According to r2SCAN meta-GGA, the (101) surface of ScTi2Ru3 in P4/mmm (11.7 Å film) has a work function of 3.64 eV.
At the BEEF-vdW level, a TaMo6(10-11) slab in R-3m, No. 166 (7.6 Å slab) shows a work function of 4.23 eV.
According to DFT-LDA, a Ba2CuZn(010) slab in Amm2, No. 38 (14.0 Å slab) has a work function of 1.42 eV.
According to HSEsol, the (100) surface of CaRhBi in Pnma (10.9 Å film) (remark: doubtful: this k-mesh is coarse for a metal) has a work function of 4.06 eV.
According to HSE12, a Rh2Sn(110) slab in Pnma, No. 62 (8.4 Å slab) has a work function of 4.34 eV.
According to DFT (PBEsol), a Ti6RuCu5(010) slab in Cmm2, No. 35 (6.5 Å slab) has a work function of 4.26 eV.
According to optB88-vdW, a Zr2AlSi2(010) slab in C2/c, No. 15 (10.4 Å slab) has a work function of 3.66 eV.
At the HSE12s level, a Ti4InSnC2(11-20) slab in P-6m2, No. 187 (4.7 Å slab) shows a work function of 3.67 eV.
At the optB88-vdW level, a Sc6PtSe2(10-10) slab in P-62m, No. 189 (19.4 Å slab) shows a work function of 3.36 eV.
At the DFT (PBEsol) level, a Zr3RhNi2Ga3(10-10) slab in P-62m, No. 189 (17.9 Å slab) shows a work function of 4.02 eV.
According to HSEsol, a Ti3MoGa2(110) slab in P4/mmm, No. 123 (11.3 Å slab) has a work function of 4.60 eV.
According to N12, a LaZrTe3(001) slab in C2/m, No. 12 (9.4 Å slab) has a work function of 4.20 eV.
According to SOGGA, the (001) face of sodium copper trifluoride (NaCuF3) in Pnma, No. 62 (8.1 Å slab) (remark: doubtful) has a work function of 5.65 eV.
According to HISS+SOC, an Y5TiN6(010) slab in C2/m, No. 12 (15.1 Å slab) has a work function of 2.88 eV.
At the DFT-LDA level, a Ni3Te2Se4(110) slab in C2/m, No. 12 (14.4 Å slab) shows a work function of 5.25 eV.
According to r2SCAN meta-GGA, a Mn3P(110) slab in I-4, No. 82 (12.4 Å slab) (remark: doubtful) has a work function of 3.75 eV.
According to HISS, a Mg4Rh3Cu(100) slab in I4/mmm, No. 139 (4.4 Å slab) has a work function of 3.90 eV.
According to optPBE-vdW, a thin film exposing the (001) face of MoPt6Ni5 (~11 Å thick ({110} of the parent tetragonal lattice), outermost Ni replaced by Co) has a work function of 5.28 eV.
According to r2SCAN meta-GGA, a thin film exposing the (001) face of PdNi (film thickness ~9 Å, {311}-oriented with respect to the parent cubic axes) has a work function of 4.70 eV.
According to r2SCAN meta-GGA, a thin film exposing the (001) face of ScZr8 (thickness ≈ 9 Å, Y substituted for the outermost Sc) has a work function of 3.75 eV.
At the HSEsol level, a La3Pd6Zn2Al(10-10) slab in P-3m1, No. 164 (9.8 Å slab) shows a work function of 3.51 eV.
At the r2SCAN+SOC level, a Pd3S2(10-11) slab in R32, No. 155 (17.5 Å slab) shows a work function of 4.89 eV.
According to optB88-vdW, a ScTi2PtN(100) slab in I4/mcm, No. 140 (11.4 Å slab) has a work function of 3.14 eV.
According to r2SCAN meta-GGA, the (001) surface of LaPtGe2 in Cmcm (6.6 Å film) has a work function of 3.82 eV.